Computed values

Ru2ZrGa [P4/mmm], (111) surface by r²SCAN => surface formation energy 2.1 J m⁻²
Na2VCl6 [P-3] by r2SCAN+rVV10 => calculated bandgap energy 0.5 eV
Cs8TlPb8Br23 [Cm] by r2SCAN+rVV10 => ΔHf -1.4 eV/atom
MgMo9Zn7Al18Ge [P1], (100) surface by the study of adsorption in HSE06+D4 (starting from r2SCAN's structures) (remark: on one of two sides that nearly tie) => HSE06+D4 adsorption energy of hydrogen -0.78 eV, E_ads(H) − E_ads(N) (HSE06+D4) 1.05 eV
Ti2Ir3Zn [C2/m], (0 0 1) facet by GGA-PBEsol => work function Φ 4.8 eV
YAu2 [I4/mmm] by r²SCAN => calculated density 12.80 g cm⁻³, E_compound − E_competing phases -68 meV/atom, cohesive energy Ec 4.56 eV/atom, electronic DOS g(EF) 0.36 per eV per atom
TlNb3O8 [C2/m], (1 0 0) facet, against: water by r2SCAN+rVV10 => depth of the valence band maximum below the vacuum level in semilocal DFT 6.11 eV, electron affinity χ from a semilocal functional 3.52 eV
KGeTe2 [P-421c] by GGA-PBEsol => V/N 36 Å3/atom
In4Nb7Mo5O24 [Pm] by r²SCAN => calculated density 5.44 g cm⁻³, cohesive energy Ec 5.95 eV/atom, electronic DOS g(EF) 0.113 per eV per atom
NaRh3GeO8 [R-3m] by r²SCAN => largest local moment 0.24 μ_B, magnetization 0.00 T, energy of the lowest non-ferromagnetic order relative to the ferromagnetic state -15 meV per magnetic atom
In4SeS3 [P3m1] by r2SCAN+rVV10 => V/N 27 Å3/atom
Sc5MgCu4 [P4/m] by r²SCAN => total magnetic moment per atom 0.0 Bohr magnetons per atom
AcRuO3 [Pnma] by r²SCAN => ΔHf -2.4 eV/atom
Bi2S [P-3m1] by r²SCAN => total magnetic moment per atom 0.0 Bohr magnetons per atom
Sr2Hf3Zn7 [P3m1] by r2SCAN+rVV10 => V/N 22 Å3/atom
ZnIn8Al6SiP16 [P-4], (1 1 1) facet by r2SCAN+rVV10 => surface formation energy 1.2 J m⁻²
Ag2Sb2O7 [Fd-3m], neutral O vacancy, O-rich by r²SCAN => defect formation energy 0.0 eV
Ga3RhO6 [R-3] by r²SCAN => bulk elastic modulus 235 GPa
IrCu2Zn [P4/nmm], (1 0 4) facet by r²SCAN => work function Φ 5.0 eV
Y2ZrN3 [P-3m1], interstitial He by r²SCAN => He–host binding energy for a single guest atom -2.69 eV, volume occupied by a single inserted He atom 4.2 Å³, change in total magnetization of the cell upon insertion of one He atom 0.00 μ_B
NaLa2FeO6 [P21/c] by r2SCAN+U => G 58 GPa, Young's modulus 147 GPa
Hf5Al2C3 [R-3m] by r²SCAN => ΔHf -0.8 eV/atom
Li3TaPd3S4 [P-43m] by r²SCAN => ΔHf -0.9 eV/atom
MoNi3 [Pmmn], (011) surface, no spin by r²SCAN => surface formation energy 2.8 J m⁻²